Computed values

Zr2Zn [I4/mmm], (101) face, 9.5 Å film; PBE; work function Φ 3.30 eV
KAsF6 (potassium hexafluoroarsenate(V)) [R-3]; HSE06@PBE; calculated E_gap 7.99 eV
AlGaInAs3 [Imm2], (010) face, 6.2 Å film; PBEsol; average nearest-neighbor distance ⟨dNN⟩ 2.494 angstrom; geometric slab thickness excluding atomic radii 4.721 angstrom; minimum nearest-neighbour distance 2.451 angstrom
ordered Ge0.5Si0.5O2 [P2_1/c]; PBEsol; calculated E_gap 2.45 eV
NiPdGeSi [Pmn2_1]; LDA; enthalpy of formation -0.48 eV/atom
GaIn2As2Sb [Imm2], (010) face, 19.3 Å film; LDA; conduction band minimum below the vacuum level 4.42 eV
TaGe2 (tantalum digermanide) [P6_222], (0001) face, 6.8 Å film; PBE; average nearest-neighbor distance ⟨dNN⟩ 2.663 angstrom; geometric slab thickness excluding atomic radii 4.887 angstrom; minimum nearest-neighbour distance 2.583 angstrom
ReWS4 [C2/m], nanosheet, 2 layers; r2SCAN+D3(BJ); average nearest-neighbor distance ⟨dNN⟩ 2.386 angstrom; geometric thickness (center to center of the outermost atoms) 9.390 angstrom; avg. interlayer spacing 6.164 angstrom